Crystal & Space group & Method & Energy of mixing ΔE$_{mix}$ (reference states: ZnSiN$_{2}$ and MgSiN$_{2}$, both in space group Pna21) [meV per atom] \\
\hline
MgZnSi2N4 & Pc & BLYP & -4.532 \\